Calculated properties

Q: What does PBEsol give for a sheet of HfTaSn2S8 (-1.5% biaxial strain in its plane)?
A: The E_vac − EF is 5.63 eV.

Q: What does PBEsol give for a 2D sheet of TiSeTe (on the lattice of HfSeTe) (remark: doubtful)?
A: The E_vac − EF is 4.96 eV.

Task: estimate the optB86b-vdW result for a 2D sheet of GeSb2Se4 (+3.6% biaxial strain in its plane) (remark: doubtful).
Answer: E_vac − EF 5.24 eV

Q: What does PBE give for a 2D sheet of TaWS2Se2 (-1.6% uniaxial strain in its plane, at right angles to a shortest lattice vector) (remark: doubtful)?
A: The E_vac − EF is 5.50 eV.

Task: estimate the PBEsol result for a 2D sheet of ordered W0.5Mo0.5Te2.
Answer: E_vac − EF 4.47 eV

Q: What does PBEsol give for a 2D sheet of VMo2S6?
A: The E_vac − EF is 5.60 eV.

Q: What does PBEsol give for a 2D sheet of GeSc2Se2Te2 (remark: doubtful)?
A: The E_vac − EF is 4.63 eV.

Task: estimate the PBEsol result for a 2D sheet of CuNiO4 (+3% biaxial strain in its plane).
Answer: E_vac − EF 7.56 eV